Simulation summary

compound; symmetry; method; high-frequency dielectric constant ε∞ (r2SCAN); measured
BaBr2F8; I-4; r²SCAN; 2.53; -
CdCl2; P-3m1; r²SCAN; 3.32; -
Al13MgNaTe20; P1; r²SCAN; 6.73; -
RbTaN2; Pna21; r²SCAN; 5.27; -
BaPbMgTeO6; F-43m; r²SCAN; 4.45; -
CsGaTe2; C2/c; r²SCAN; 4.86; -
Zn3Se2S; Imm2; r²SCAN; 6.07; -
AlCsO8W2; P-3m1; r²SCAN; 2.68; -
defect chalcopyrite CdIn2Te4; -; r²SCAN; 8.45; -
c-N4Zr3; -; r²SCAN; 11.23; -
ordered CuGa0.5Al0.5Te2; I-4; r²SCAN; 10.03; -
In2MgS2Se2; Imma; r²SCAN; 7.00; -
Ga2S3; P-3m1; r²SCAN; 6.16; Ga2S3 (γ, F-43m): electronic permittivity 5.8 (298 K, infrared reflectivity)
Cd2F6Hg; P-3m1; r²SCAN; 2.88; -
ThMo6Se6S2; R-3; r²SCAN; 14.97; -
ordered Mg0.5Cd0.5PS3; C2; r²SCAN; 5.23; -